Crystal; Space group; Theory; Calculated band gap [eV]
Al2Hf2O7; C2/m; HSE06; 5.32